Computed values

Q: What does PBEsol give for a free-standing 2D crystal of GeSSe (remark: doubtful)?
A: The ionization energy is 5.94 eV.